First-principles data

When Sc substituting for Hf paired with Ga substituting for Hf in HZO (Pc) (an ordered alloy) is calculated with HSE (remark: the host may rearrange around Ga_Hf–Sc_Hf(0)), the spin magnetic moment in the 0 charge state is 0 μB. When an O vacancy in Ruddlesden–Popper NaNdTiO₄ (P4/nmm) (site 2c at 0.25 0.25 0.91) is calculated with DD-RSH-CAM (remark: The perfect crystal gains by a distortion that a defect or a carrier set off in another calculation, so it is probably unstable at 0 K, and these numbers are for the undistorted form; 4f levels left out), the charge-state transition level (+2/+1) referenced to the VBM is 4.38 eV, the charge-state transition level (+2/+1) under the CBM is 1.62 eV, the charge-state transition level (+1/0) referenced to the VBM is 4.97 eV and the charge-state transition level (+1/0) under the CBM is 1.03 eV.